a-SiO2 (4.1 OH/nm²), band of the Si-O stretch of O bonded to Hf and Si (mixed with the Si-O stretch of OH bonded to Si; one mode per cell) at the reacting site before the step O-H* + O-Hf(C5H5)(NMe2)2* → (O)2Hf(C5H5)(NMe2)* + HNMe2 (earlier: HfCp(NMe2)3 binds at O-H and loses NMe2 as HNMe2), cell area 1.5 nm² | PBEsol (remark: not checked against measurements; one small patch, and a learned potential made the glass) | per-cell infrared absorption intensity for light polarized normal to the surface 61 km/mol